SevenNet-l3i5 (machine-learned potential) run on tetragonal PrSeF in P4/nmm, No. 129 finished: bulk modulus B = 91 GPa
LDA run on tetragonal PtPd5As in P4/mmm, No. 123 finished: volume per atom = 15.0 Å^3/atom